Simulation summary

Task: estimate the HSE06+D3 result for (CH3Cl)2(Cl2) (space group P-1).
Answer: HSE06 Raman efficiency of the most intense line above 50 cm⁻¹ 927.4 10⁻⁹ per cm and steradian, HSE06 differential Raman cross section per unit volume summed over all non-LO lines above 50 cm⁻¹ 2041.3 10⁻⁹ per cm and steradian and HSE06 area fraction of the strongest peak in the Raman spectrum 45 %